Simulation summary

According to DFT (r2SCAN), interstitial hydrogen in amorphous InGaZnO4 quenched at 3 K/ps (remark: a learned potential made the glass; probably too shallow; leaves out levels buried in the valence band) has a std. dev. over sites of the occupied H KS level, charge -1 of 0.18 eV.
According to hybrid DFT (HSE06), the H–vacancy complex (H_i–V_Ga) in alpha-GaN (charge +1, spin 3/2, about Cs symmetry, nucleus: Ga with 4 N at 1.93 to 1.94 Å, 1.94 Å from the atom with the most spin, mean of 2 alike, the lower in isotropic coupling's size of 2 such) (remark: a state with opposed spins is lower; the ground state is unsure; the isotropic part lacks core polarization) has a ⁶⁹Ga isotropic hyperfine coupling of -35.1 MHz and an axial hyperfine coupling constant b of ⁶⁹Ga (with A∥ = a + 2b) of -0.34 MHz.
According to HSE06 (partly with r2SCAN force constants) + T-matrix and Boltzmann transport, Ir replacing Si in 3C-SiC (F-43m, cubic) (1×10²⁰ cm⁻³ of defects in the +1 charge state, neglecting phonon-carrier scattering) (remark: the same calculation in r2SCAN missed its lab check on dopants that give free carriers; the defect's scattering is probably a little low; from a small supercell, whose images affect the defect strongly) has an average phonon-defect scattering rate at 2 THz of 4.8 ns⁻¹, an average phonon-defect scattering rate at 3 THz of 170 ns⁻¹, an average phonon-defect scattering rate at 4 THz of 440 ns⁻¹, an average phonon-defect scattering rate at 6 THz of 63 ns⁻¹, an average phonon-defect scattering rate at 8 THz of 67 ns⁻¹ and an average phonon-defect scattering rate at 12 THz of 79 ns⁻¹.
According to ωB97M-V/C-PCM//B3LYP-D4, aqueous-phase Si–C scission by HF in the Si(OH)3-CH2SiH3 cluster model of SiC or SiCO (explicit solvation by 3 further H2O, 1 mol dm⁻³ etchant, direct mechanism involving no adduct, as an alternative to the lowest route found) (remark: this method missed its lab check) has a Gibbs free energy barrier at 25 °C (largest rise from the reactants or any preceding minimum) of 168.2 kJ mol⁻¹.